Calculated properties

Within r²SCAN, a neutral Li-on-Zn antisite in Li4ZnN2 (R-3m) (28-atom cell) (remark: doubtful) is found to have a net spin magnetisation per cell of 0.480 μB and a largest single-site spin moment (m_max) of 0.092 μB.
A neutral Y vacancy (site 1 of 2) in Y2H2ClI3 (P3m1) (32-atom cell) was studied in MS1 (remark: doubtful), where its net spin magnetisation per cell equals 2.906 μB.
Sb substituting for Si in MgCu2SiSe4 (Pmn21) (1 in 4) was studied in GGA-PBEsol (remark: doubtful), where its net spin magnetisation per cell equals 0.346 μB and its largest single-site spin moment (m_max) equals 0.040 μB.
Co incorporated on the Ca sublattice in cubic calcium metasilicate perovskite (1 in 7) was studied in vdW-DF-cx, where its net spin magnetisation per cell equals 3 μB and its largest single-site spin moment (m_max) equals 2.620 μB.
Within GGA-PBEsol, Sb incorporated on the Al sublattice in Mn2CoAl (F-43m) (6.25% Sb) (remark: doubtful) is found to have a net spin magnetisation per cell of 34 μB and a largest single-site spin moment (m_max) of 2.480 μB.
Within HSE, Al incorporated on the Zn sublattice in Mn4ZnN3 (P63/mmc) (25% Al) is found to have a net spin magnetisation per cell of 51.23 μB and a largest single-site spin moment (m_max) of 3.281 μB.
A neutral Au monovacancy in Ca2AuO2Br (R-3m) (24-atom cell) was studied in r²SCAN, where its net spin magnetisation per cell equals 0.997 μB and its largest single-site spin moment (m_max) equals 0.405 μB.
Zn incorporated on the Nb sublattice in ilmenite-type lithium niobate (25% Zn) was studied in GGA-PBEsol, where its net spin magnetisation per cell equals 3 μB and its largest single-site spin moment (m_max) equals 0.707 μB.
A neutral Sc monovacancy (site 1 of 4) in Y3Sc4InN8 (Cm) (32-atom cell) was studied in r2SCAN+D3(BJ) (remark: doubtful: the moment doesn't fit the electron count, so bands are partly filled on this k-mesh), where its net spin magnetisation per cell equals 1.431 μB and its largest single-site spin moment (m_max) equals 0.338 μB.
Sb incorporated on the Mo sublattice in scheelite-type strontium molybdate (1 in 4) was studied in LDA, where its net spin magnetisation per cell equals 1 μB and its largest single-site spin moment (m_max) equals 0.147 μB.
Within LDA, Ge substituting for P (site 1 of 2) in Mg2Sn2P3As (C2) (1 in 12) (remark: doubtful) is found to have a net spin magnetisation per cell of 0.111 μB and a largest single-site spin moment (m_max) of 0.066 μB.
K incorporated on the Y sublattice in M-yttrium tantalate (1 in 8) was studied in r²SCAN, where its net spin magnetisation per cell equals 2 μB and its largest single-site spin moment (m_max) equals 0.589 μB.
Within HSE, Co incorporated on the Fe sublattice in ferric oxide (R-3c) (1 in 16) is found to have a net spin magnetisation per cell of 47 μB and a largest single-site spin moment (m_max) of 4.129 μB.
Within MS0, Ir incorporated on the Sn sublattice (6-fold site) in tritin tetroxide (P21/c) (1 in 12) is found to have a net spin magnetisation per cell of 0.999 μB and a largest single-site spin moment (m_max) of 0.683 μB.
Within r²SCAN, Ir incorporated on the Co sublattice in olivine cobalt(III) phosphate (1 in 8) (remark: not the ground state) is found to have a net spin magnetisation per cell of 28 μB and a largest single-site spin moment (m_max) of 3.007 μB.
Within r²SCAN, Zn incorporated on the Fe sublattice in HfTaFe4 (F-43m) (1 in 16) (remark: doubtful) is found to have a net spin magnetisation per cell of 26.16 μB.
Within PBEsol+U+SOC, Fe incorporated on the Ga sublattice (site 2 of 5) in Ga5Al3N7P (P3m1) (20% Fe) (remark: doubtful: the moment doesn't fit the electron count, so bands are partly filled on this k-mesh) is found to have a net spin magnetisation per cell of 4.649 μB, a largest single-site spin moment (m_max) of 4.101 μB and a largest orbital moment magnitude on any atom of 0.086 μB.
Within r²SCAN, Se incorporated on the O sublattice (site 4 of 4) in NaFeSO4F (P-1) (1 in 16) is found to have a net spin magnetisation per cell of 0.000 μB and a largest single-site spin moment (m_max) of 3.509 μB.
A neutral Ga-on-P antisite (next to 1 B) in GaAl2BP4 (P3m1) (32-atom cell) was studied in DD-PBE0 (remark: doubtful), where its net spin magnetisation per cell equals 0.500 μB and its largest single-site spin moment (m_max) equals 0.097 μB.
Cd incorporated on the Cu sublattice in Ba3Sc2Cu2O5S2 (I4/mmm) (1 in 4) was studied in r²SCAN, where its net spin magnetisation per cell equals 0.961 μB and its largest single-site spin moment (m_max) equals 0.199 μB.
Ni incorporated on the Cu sublattice in infinite-layer CaCuO2 (1 in 8) was studied in r2SCAN+rVV10, where its net spin magnetisation per cell equals 0.974 μB and its largest single-site spin moment (m_max) equals 0.511 μB.
Within HSE12s, a neutral O monovacancy (site 2 of 3) in RhAgP2O8 (C2/m) (36-atom cell) is found to have a net spin magnetisation per cell of 2 μB and a largest single-site spin moment (m_max) of 0.624 μB.
Within HISS, a neutral Ni monovacancy (next to 8 Mn and 4 Ni) in Mn5PtNi6 (Pmmm) (24-atom cell) is found to have a net spin magnetisation per cell of 50.51 μB and a largest single-site spin moment (m_max) of 4.115 μB.
V substituting for Os in Rb2OsF2Br4 (C2/m) (1 in 4) was studied in r2SCAN+D3(BJ)-ATM, where its net spin magnetisation per cell equals 7 μB and its largest single-site spin moment (m_max) equals 1.146 μB.